DFT results

Crystal  Symmetry  System  Theory  Remark  Result
AlFrGe  P4/nmm, no. 129  (101) surface plane, d_slab = 7.9 Å  TASK  -  work function 1.4 eV
MoSSe  Pnnm, no. 58  ultrathin sheet, thickness 1 layer  rVV10  -  hole mass (harmonic mean over directions) 0.633 m_e
InAuMg  P-62m, no. 189  neutral Au antisite on the Mg site, supercell size: 27 atoms  DFT-r2SCAN  -  density of states within about 0.4 eV of the Fermi level 0.295 states/eV per atom
CuSc2Y  -  thin film exposing the (110) face, with a thickness of about 8 Å, orientation given in the ordered crystal's own axes  MS0  -  density of states within about 0.2 eV of the Fermi level 1.230 states/eV per atom
MoTiW2Te8  P3m1, no. 156  -  rVV10  -  density of states within about 0.4 eV of the Fermi level 0.313 states/eV per atom
CuScSrTe3  Cmcm, no. 63  neutral Cu monovacancy, 36-atom simulation cell, with respect to the elemental phases  r²SCAN+SOC  doubtful: it includes the strain energy of another functional's geometry  formation energy 0.2 eV
CoMn3Si  P2_13, no. 198  -  DFT-r2SCAN  doubtful  longitudinal speed of sound in a polycrystal 6.355 km/s; transverse speed of sound in a polycrystal 3.506 km/s; elastic Debye temperature 494.7 K
ZnPtSc  P31m, no. 157  neutral Zn monovacancy, supercell size: 27 atoms  DFT-r2SCAN  -  mean outward shift of the defect site's first shell of neighbours -0.073 Å; largest shift of a host atom 0.247 Å